Calculated properties

formula & case & method & remark & net Hirshfeld charge on the La atom [e] & Hirshfeld charge on each acetato ligand [e] & unpaired spin population on lanthanum from Hirshfeld analysis & Hirshfeld spin population on each acetato ligand \\
\hline
gaseous La(OAc)3⁻ & doublet, anion of: tris(acetato)lanthanum & ωB97X-D3(BJ) & the ion is at best metastable & 0.32 & -0.45 & 0.91 & 0.03 \\